Simulation summary

Task: estimate the r²SCAN+rVV10 result for wurtzite LiBr [P63mc].
Answer: bulk modulus B<sub>0</sub> 22 GPa
Measurements on LiBr (Fm-3m) find a bulk modulus of 23.52 GPa (298 K, isothermal).

Q: What does r²SCAN give for La<sub>2</sub>O<sub>5</sub>Zr [P2<sub>1</sub>/c]?
A: The calculated bandgap is 4.20 eV.

Task: estimate the r²SCAN+rVV10 result for GePdS<sub>6</sub>Sb<sub>2</sub> [P-1].
Answer: calculated bandgap 1.37 eV

Task: estimate the r²SCAN+rVV10 result for MnPt2AsF3 [Imma].
Answer: ρ 8.62 g/cm³, E<sub>compound</sub> − E<sub>competing</sub> phases 67 meV atom⁻¹, cohesive energy 4.77 eV per atom and N(E<sub>F</sub>) 0.26 per eV per atom

Task: estimate the r²SCAN+rVV10 result for Cu<sub>2</sub>GeNiP<sub>4</sub> [P1].
Answer: E<sub>compound</sub> − E<sub>competing</sub> phases 59 meV atom⁻¹ and N(E<sub>F</sub>) 0.25 per eV per atom

Task: estimate the r²SCAN+rVV10 result for Cu<sub>3</sub>FeIn<sub>2</sub>Te<sub>6</sub> [P-4m2].
Answer: cell volume per atom 28.5 Å^3/atom

Task: estimate the r²SCAN result for a (011)-oriented As<sub>2</sub>NbTi surface [P2<sub>1</sub>/m].
Answer: surface formation energy 1.31 J m-2

Q: What does r²SCAN give for SrSnO2 [C2/c]?
A: The ρ is 5.80 g/cm³, the E<sub>compound</sub> − E<sub>competing</sub> phases is 145 meV atom⁻¹ and the cohesive energy is 4.85 eV per atom.